We ran transition-state theory on r2SCAN+rVV10 on the reaction Ru(EtCp)2 → C14H17Ru* + H* (by C-H scission; Ru(EtCp)2 = bis(ethylcyclopentadienyl)ruthenium) at a full inhibitor layer of FC6H4NH2 (bound by FC6H4NH2 → C6H5NF* + ½ H2; 2.5 per nm²), less one molecule per cell, on pristine Ru(0001) (1.57 nm² cell, gas at 10 Pa) (remark: not checked against measurements; assumes that the H is carried off; with estimated vibrations) and found that its common logarithm of the net per-site reaction rate in s⁻¹ at 150 °C, competition from other reactions ignored is 4.2, its common logarithm of the net per-site reaction rate in s⁻¹ at 250 °C, competition from other reactions ignored is 4.1 and its common logarithm of the net per-site reaction rate in s⁻¹ at 350 °C, competition from other reactions ignored is 3.9. When the reaction Co(C5H5)* + H2 → CoH* + CpH on methylated amorphous SiO2 (a model of SiOCH), with 2.8 Si-CH3 and 1.4 OH per nm², carrying the product of O-H* + CoCp2 → O-Co(C5H5)* + CpH (1.45 nm² cell, gas at 10 Pa) is calculated with transition-state theory on optB88-vdW//r2SCAN+rVV10 (remark: not checked against measurements; a spin crossing wasn't calculated; one patch of a glass that a learned potential made; the precursor's own reaction is doubtful; the product can fall back, so it assumes a further step that takes 1 s; the slab may have a lower form), the common logarithm of the net per-site reaction rate in s⁻¹ at 150 °C, competition from other reactions ignored is -11.9, the common logarithm of the net per-site reaction rate in s⁻¹ at 250 °C, competition from other reactions ignored is -11.7, the common logarithm of the net per-site reaction rate in s⁻¹ at 350 °C, competition from other reactions ignored is -9.6 and the common logarithm of the net per-site reaction rate in s⁻¹ at 450 °C, competition from other reactions ignored is -7.4. We ran transition-state theory on optB88-vdW//r2SCAN+rVV10 on the reaction MoCl5 → MoCl4* + Cl* at a full inhibitor layer of FC6H4NH2 (bound by FC6H4NH2 → C6H5NF* + ½ H2; 2.6 per nm²) on pristine Mo(110) (1.54 nm² cell, gas at 10 Pa) (remark: not checked against measurements; from a constrained structure, not a true saddle; other bonds change too; the adsorbed precursor is ionized, so this holds only at about one per cell; the inhibitors move aside, over an unknown barrier; with estimated vibrations) and found that its common logarithm of the net per-site reaction rate in s⁻¹ at 250 °C, competition from other reactions ignored is 4.1, its common logarithm of the net per-site reaction rate in s⁻¹ at 400 °C, competition from other reactions ignored is 3.9 and its common logarithm of the net per-site reaction rate in s⁻¹ at 550 °C, competition from other reactions ignored is 1.2. When the reaction Hf(NMe2)4 → HfC8H24N4(H)* (in which the surface's O-H bond parts, with what it took from the surface in brackets; Hf(NMe2)4 = tetrakis(dimethylamido)hafnium) at a full inhibitor layer of p-toluidine (bound by toluidine + OH* → C7H8N* + H2O; 4.2 per nm²), less one molecule per cell, on amorphous HfO2 with 6.7 OH per nm² (1.19 nm² cell, gas at 10 Pa) is calculated with transition-state theory on rev-vdW-DF2//r2SCAN+rVV10 (remark: not checked against measurements; one patch of a glass that a learned potential made; the product can fall back, so it assumes a further step that takes 1 s; with estimated vibrations), the common logarithm of the net per-site reaction rate in s⁻¹ at 150 °C, competition from other reactions ignored is -14.5, the common logarithm of the net per-site reaction rate in s⁻¹ at 250 °C, competition from other reactions ignored is -15.7 and the common logarithm of the net per-site reaction rate in s⁻¹ at 350 °C, competition from other reactions ignored is -16.5. We ran transition-state theory on r2SCAN+rVV10 on the reaction HfI4 → HfI4* (between the inhibitors) at a full inhibitor layer of (dimethylamino)trimethylsilane (bound by SiMe3(NMe2) → SiC5H14N* + ½ H2; 2.0 per nm²) on pristine W(110) (1.48 nm² cell, gas at 10 Pa) (remark: not checked against measurements; from a constrained structure, not a true saddle; other bonds change too; the inhibitors move aside, over an unknown barrier; the top may be a constrained point on the way into the layer; with estimated vibrations) and found that its common logarithm of the net per-site reaction rate in s⁻¹ at 150 °C, competition from other reactions ignored is 1.5, its common logarithm of the net per-site reaction rate in s⁻¹ at 250 °C, competition from other reactions ignored is 0.9 and its common logarithm of the net per-site reaction rate in s⁻¹ at 350 °C, competition from other reactions ignored is 0.5. We ran transition-state theory on optB88-vdW//r2SCAN+rVV10 on the reaction [C8H17S]* + Mo(CO)6 → [C8H17S]Mo(CO)5* + CO at a full inhibitor layer of 1-octanethiol (bound by OctSH → C8H17S* + ½ H2; 5.6 per nm²) on bare TiN(100) surface (1.78 nm² cell, gas at 10 Pa) (remark: not checked against measurements; from a constrained structure, not a true saddle; the final products' energy is unknown; with estimated vibrations) and found that its common logarithm of the net per-site reaction rate in s⁻¹ at 150 °C, competition from other reactions ignored is -114.0, its common logarithm of the net per-site reaction rate in s⁻¹ at 250 °C, competition from other reactions ignored is -92.6 and its common logarithm of the net per-site reaction rate in s⁻¹ at 350 °C, competition from other reactions ignored is -78.0. When the reaction Co(CO)3(NO) → Co(CO)3* + NO* at a full inhibitor layer of butanethiol (bound by BuSH → C4H9S* + ½ H2; 6.1 per nm²) on pristine Cu(111) (1.48 nm² cell, gas at 10 Pa) is calculated with transition-state theory on rev-vdW-DF2//r2SCAN+rVV10 (remark: not checked against measurements; from a constrained structure, not a true saddle; the final products' energy is unknown; the inhibitors move aside, over an unknown barrier; with estimated vibrations), the common logarithm of the net per-site reaction rate in s⁻¹ at 150 °C, competition from other reactions ignored is -39.9, the common logarithm of the net per-site reaction rate in s⁻¹ at 250 °C, competition from other reactions ignored is -32.4 and the common logarithm of the net per-site reaction rate in s⁻¹ at 350 °C, competition from other reactions ignored is -27.2. We ran transition-state theory on r2SCAN+rVV10 on the reaction Ru(tmm)(CO)3 → Ru(tmm)(CO)2* + CO (Ru(tmm)(CO)3 = tricarbonyl(trimethylenemethane)ruthenium) at a full inhibitor layer of (dimethylamino)trimethylsilane (bound by SiMe3(NMe2) → SiMe3(NMe2)*; 0.9 per nm²) on a-Al₂O₃ (F coverage: 7.2 nm⁻²) (1.11 nm² cell, gas at 10 Pa) (remark: not checked against measurements; one patch of a glass that a learned potential made; the slab has a lower form; with estimated vibrations) and found that its common logarithm of the net per-site reaction rate in s⁻¹ at 150 °C, competition from other reactions ignored is -11.7, its common logarithm of the net per-site reaction rate in s⁻¹ at 250 °C, competition from other reactions ignored is -9.5 and its common logarithm of the net per-site reaction rate in s⁻¹ at 350 °C, competition from other reactions ignored is -7.9. We ran transition-state theory on optB88-vdW//r2SCAN+rVV10 on the reaction [C4H10O3P]* + Ru(tmm)(CO)3 → [C4H10O3P]Ru(tmm)(CO)2* + CO (Ru(tmm)(CO)3 = tricarbonyl(trimethylenemethane)ruthenium) at a full inhibitor layer of butylphosphonic acid (bound by BuPO3H2 + OH* → PC4H10O3* + H2O; 3.4 per nm²) on amorphous MoO3 with 4.1 OH per nm² (a model of molybdenum's native oxide) (1.46 nm² cell, gas at 10 Pa) (remark: not checked against measurements; an unconfirmed saddle; one patch of a glass that a learned potential made; with estimated vibrations) and found that its common logarithm of the net per-site reaction rate in s⁻¹ at 150 °C, competition from other reactions ignored is -13.0, its common logarithm of the net per-site reaction rate in s⁻¹ at 250 °C, competition from other reactions ignored is -10.4 and its common logarithm of the net per-site reaction rate in s⁻¹ at 350 °C, competition from other reactions ignored is -8.7. When the reaction O-H* + HfCl4 → O-HfCl3* + HCl at a full inhibitor layer of (dimethylamino)trimethylsilane (bound by SiMe3(NMe2) + H* → SiC3H9* + C2H7N; 3.4 per nm²), less one molecule per cell, on dimerized Si(100)-(2×1) slab bearing one OH per dimer along one side of the row and one H per dimer along the other (1.18 nm² cell, gas at 10 Pa) is calculated with transition-state theory on HSE06-D3(BJ)//r2SCAN+rVV10 (remark: not checked against measurements; from a constrained structure, not a true saddle; with estimated vibrations), the common logarithm of the net per-site reaction rate in s⁻¹ at 150 °C, competition from other reactions ignored is -0.2, the common logarithm of the net per-site reaction rate in s⁻¹ at 250 °C, competition from other reactions ignored is -0.3 and the common logarithm of the net per-site reaction rate in s⁻¹ at 350 °C, competition from other reactions ignored is -0.4. When the reaction Mo(CO)2(NO)* + H2 → MoH(CO)2(NO)* + H* (with that H on an atom that held the fragment) on β-Si3N4(0001) with 6.0 OH and 6.0 NH per nm², carrying the product of O-H* + Mo(MeCp)(CO)2(NO) → O-Mo(CO)2(NO)* + MeCpH (1.50 nm² cell, gas at 10 Pa) is calculated with transition-state theory on r2SCAN+rVV10 (remark: not checked against measurements; the precursor's own reaction is doubtful; the product can fall back, so it assumes a further step that takes 1 s; the slab has a lower form; with estimated vibrations), the common logarithm of the net per-site reaction rate in s⁻¹ at 150 °C, competition from other reactions ignored is -19.8, the common logarithm of the net per-site reaction rate in s⁻¹ at 250 °C, competition from other reactions ignored is -17.9, the common logarithm of the net per-site reaction rate in s⁻¹ at 350 °C, competition from other reactions ignored is -16.7 and the common logarithm of the net per-site reaction rate in s⁻¹ at 450 °C, competition from other reactions ignored is -15.8. We ran transition-state theory on r2SCAN+rVV10 on the reaction C3H9Si* + H2O → C3H10OSi + H* at a full inhibitor layer of (dimethylamino)trimethylsilane (bound by SiMe3(NMe2) + H* → SiC3H9* + C2H7N; 2.5 per nm²) on disordered RuO₂/Ru(0001) with 3.8 OH nm⁻², a stand-in for ruthenium's native oxide (1.57 nm² cell, gas at 10 Pa) (remark: this method missed its lab check on layers' densities and losses; a higher saddle may lie on the way; a lower path may exist; one patch of a glass that a learned potential made; the loss may only thin the layer; with estimated vibrations) and found that its common logarithm of the net per-site reaction rate in s⁻¹ at 150 °C, competition from other reactions ignored is -13.0, its common logarithm of the net per-site reaction rate in s⁻¹ at 250 °C, competition from other reactions ignored is -10.4, its common logarithm of the net per-site reaction rate in s⁻¹ at 350 °C, competition from other reactions ignored is -8.7 and its common logarithm of the net per-site reaction rate in s⁻¹ at 450 °C, competition from other reactions ignored is -7.5.